Simulation summary

gaseous AlCl2(dmae) (name: dichloro(2-dimethylaminoethoxo)aluminium) was studied in ωB97X-D3(BJ), where its largest Cl-Al-N angle equals 108 degrees, its smallest Cl-Al-O angle equals 117 degrees, its largest Cl-Al-O angle equals 119 degrees and its N-Al-O angle equals 90 degrees.